{"formula": "ferropseudobrookite (FeTi2O5)", "xc": "HSE06 hybrid DFT", "computed highest occupied to lowest unoccupied eigenvalue gap [eV]": 1.739, "maximum local spin moment [Bohr magnetons]": 3.532}
{"formula": "In2GaP2As", "sg": "Pm", "case": "neutral In vacancy (site 1 of 4), 24-atom cell", "xc": "HSE06 hybrid DFT", "remark": "doubtful: the moment doesn't fit the electron count, so bands are partly filled on this k-mesh", "computed highest occupied to lowest unoccupied eigenvalue gap [eV]": 0.000, "net spin magnetisation per cell [Bohr magnetons]": 1.75, "maximum local spin moment [Bohr magnetons]": 0.335}